Computed values

## NH<sub>3</sub>⁺ + BCl<sub>2</sub> + 2e⁻ fragmentation channel of gas-phase BCl<sub>2</sub>(NH<sub>3</sub>) under electron impact
B2GP-PLYP-D3(BJ)//ωB97X-D3(BJ) results
remark: not checked against measurements
thermochemical threshold energy at 0 K: 11.10 eV

## unsupported (112) nanosheet comprising 4 cationic layers of t-ZrO<sub>2</sub> (P42/nmc), clean slab, indexed to a 3.6 × 3.6 × 5.2 Å bulk cell
one-shot HSE06 on r²SCAN+rVV10 orbitals and geometries results
remark: not checked against measurements
energy of the crystal that it was cut from relative to the bulk monoclinic (P21/c) phase: 96.6 meV per cation

## amorphous Ga<sub>2</sub>O<sub>3</sub> (a-Ga<sub>2</sub>O<sub>3</sub>), O atom (bonded to 3 Ga at 1.81 to 1.96 Å), defect-free, melt-quenched sample 1
r²SCAN with semicore states results
remark: such values missed their lab check; a learned potential made the glass
quadrupole coupling C_Q of ¹⁷O: 6.08 MHz

## AlN(0001) with 3/4 ML NH<sub>2</sub> and 1/4 ML NH<sub>3</sub> on the top-layer Al atoms, (dimethylamino)trimethylsilane adsorbed, surface cell area 1.00 nm²
transition-state theory on optB88-vdW//r²SCAN+rVV10 results
remark: not checked against measurements; the polar slab has an unscreened field
Arrhenius activation energy of molecular desorption (250 °C): 0.65 eV
log10 of the rate constant of molecular desorption in s⁻¹ (150 °C): 9.6
log10 of the rate constant of molecular desorption in s⁻¹ (250 °C): 11.1
log10 of the rate constant of molecular desorption in s⁻¹ (350 °C): 12.1
log10 of the rate constant of molecular desorption in s⁻¹ (450 °C): 12.8

## gaseous Nb(NMe2)4, name: tetrakis(dimethylamido)niobium
binary-encounter-Bethe (BEB) theory on Hartree-Fock orbitals with an ωB97M-V threshold results
remark: not checked against measurements; Hartree-Fock's electronic state may differ from DFT's
total electron-impact ionization cross section at 50 eV: 35.7 Å²
total electron-impact ionization cross section at 70 eV: 37.7 Å²
total electron-impact ionization cross section at 100 eV: 36.7 Å²
total electron-impact ionization cross section at 200 eV: 29.1 Å²
total electron-impact ionization cross section at 500 eV: 17.1 Å²
total electron-impact ionization cross section at 1000 eV: 10.4 Å²

## alpha-Al2O3 (space group R-3c), vacancy of O, in its lowest form at each charge
HSE06 hybrid DFT results
remark: the supercell may bias an open shell's anisotropy; not checked against measurements
transition level above the valence band top at a hydrostatic volume change of -1.5% (+2/+1): 3.387 eV
transition level above the valence band top at a hydrostatic volume change of +1.5% (+2/+1): 3.538 eV
transition level above the valence band top at -2% biaxial strain in the (001) plane (+2/+1): 3.250 eV
transition level above the valence band top at +2% biaxial strain in the (001) plane (+2/+1): 3.477 eV
transition level above the valence band top at -1% strain under uniaxial stress along [100] in the most favourable orientation (+2/+1): 3.423 eV
transition level above the valence band top at +1% strain under uniaxial stress along [100] in the most favourable orientation (+2/+1): 3.464 eV

## a-In–Ga–Zn–O with cation ratio In:Ga:Zn = 1:3:6, O atom (bonded to 1 In, 1 Ga and 2 Zn; 2.56 Å from the defect) at an O vacancy holding one H (charge -1; as H on metal; the missing O was bonded to 1 Ga and 2 Zn; nearest metals Ga at 1.5 Å, Zn at 1.7 Å, Zn at 1.8 Å, Zn at 2.7 Å and Ga at 3.3 Å)
LAK on r²SCAN geometries results
remark: such values missed their lab check; a learned potential made the glass; metals trap two of the electrons, and in HSE06 such forms are almost never as stable as charge +1
quadrupole coupling C_Q of ¹⁷O: -2.45 MHz

## OH-terminated SiO<sub>2</sub>(101) (α-cristobalite, single silanols, 4.9 OH nm⁻²), etch step (*O)3Sn(OH) + HF(g) + H2O(g) → (*O)3SnF + H2O(g) + H2O(g) (HF replacing OH, with H2O as the proton's relay; Sn in place of the reacting Si atom), cell area 1.63 nm²
r²SCAN+rVV10 results
remark: the saddle covers only a later part of the step
calculated gap of the thin slab with its surface states (at the transition state): 4.49 eV

## bare bixbyite In2O3(111), C atom (in C5H7O2; bonded to 3 H and C; one of 2 alike) of reacted acetylacetone (enol) (split into C5H7O2 (on In) and H (on O)), coverage 0.56 per nm²
PBEsol ΔSCF on r²SCAN+rVV10 geometries results
remark: other products may be lower
core-level C 1s binding energy (from the vacuum level of the adsorbate-free surface, calibrated to one measured line): 290.18 eV

## Hf-doped wurtzite Al<sub>0.75</sub>Sc<sub>0.25</sub>N with Hf on 18.8% of cation sites and charge-compensating vacancies on 6.25% of cation sites, stress-free, Al<sub>24</sub>Sc<sub>12</sub>Hf<sub>9</sub>N<sub>48</sub> SQS supercell, one configuration, monodomain
HSE06 hybrid DFT results
remark: the same calculation in r2SCAN+rVV10 missed its lab check
piezoelectric constant d33: 63.7 pm/V
piezoelectric constant d31: -20.9 pm/V
piezoelectric constant d15: -0.1 pm/V
piezoelectric constant d33,f of a clamped film (along c): 27.58 pm/V

## bare Mo(110), reaction InCp → C5H4In* + H* (by C-H scission; InCp = (cyclopentadienyl)indium), 1.12 nm² cell, gas at 10 Pa
transition-state theory on optB88-vdW//r²SCAN+rVV10 results
remark: r2SCAN+rVV10 missed its lab check on sticking probabilities; a higher saddle may lie on the way; the adsorbed molecule has a nearly broken bond; with estimated vibrations
Arrhenius activation energy of the reaction from the adsorbed state (250 °C): 0.31 eV
log10 of the rate constant of the reaction from the adsorbed state in s⁻¹ (250 °C): 10.1

## interstitially incorporated Zr in amorphous TiN, largest interstitial voids as initial sites, relaxed, arithmetic mean over sites
r2SCAN meta-GGA results
remark: a learned potential made the glass
Bader charge of Zr (at the easiest hop's saddle): 1.75 e
Bader volume of Zr (at the easiest hop's saddle): 13.4 Å³
magnetic moment of Zr (at the easiest hop's saddle): 0.0 μB
distance from Zr to its nearest atom (at the easiest hop's saddle): 2.11 Å

## monoclinic HfO<sub>2</sub>, space group P21/c, doped with scandium (6.25% of cation sites) and containing 1.56% compensating oxygen vacancies, coherent with the (111) plane of the polar phase at +3% biaxial strain, in its own most stable orientation, one SQS supercell (Hf<sub>30</sub>Sc<sub>2</sub>O<sub>63</sub>)
DFT (PBEsol) results
remark: not checked against measurements
shortest edge of the pseudocubic cell: 4.957 Å
middle edge of the pseudocubic cell: 5.126 Å
longest edge of the pseudocubic cell: 5.313 Å

## Si(111) surface with each topmost Si atom bonded to one F atom, etch step (*Si)3SiF + H2O(g) → (*Si)2SiF(OH) + *SiH (H2O breaking the Si-Si back bond), cell area 1.15 nm²
transition-state theory on HSE06-D3(BJ)//r²SCAN+rVV10 with a CCSD(T) cluster correction results
remark: r2SCAN+rVV10 missed its lab check on barriers
log10 of the rate of crossing the barrier in s⁻¹ (from the gas at 1 Torr, per free site, 25 °C): -21.8
log10 of the rate of crossing the barrier in s⁻¹ (from the gas at 1 Torr, per free site, 250 °C): -11.5
log10 of the rate of crossing the barrier in s⁻¹ (from the gas at 1 Torr, per free site, 600 °C): -5.9
log10 of the rate constant of crossing the barrier in s⁻¹ (from the adsorbed state, 25 °C): -14.7

## hydrogenated amorphous carbon (a-C:H, 36 at.% H, C<sub>96</sub>H<sub>54</sub> cell), one H2 molecule, lowest-energy interstitial site of one cell, centre 2.67 Å from the nearest pristine host atom, shortest nonbonded contact H···H 2.69 Å
r²SCAN on r²SCAN+rVV10 geometries results
remark: not checked against measurements; the glass is a bond-switching model
solution energy (from the free gas, negative if bound): -0.06 eV

## R3m InGaZnO<sub>4</sub> with 6.25% of the O atoms replaced by H (3.1×10²¹ cm⁻³), crystal with Ga and Zn in separate layers, periodic array of neutral dopants, site beside 1 Ga and 3 Zn, at the undoped r2SCAN lattice, no spin-orbit coupling
TASK on r²SCAN geometries results
remark: the same calculation in HSE06 missed its lab check
optical effective mass along c (undoped host with as many electrons in rigid bands): 1.07 m_e
optical effective mass perpendicular to c (undoped host with as many electrons in rigid bands): 0.549 m_e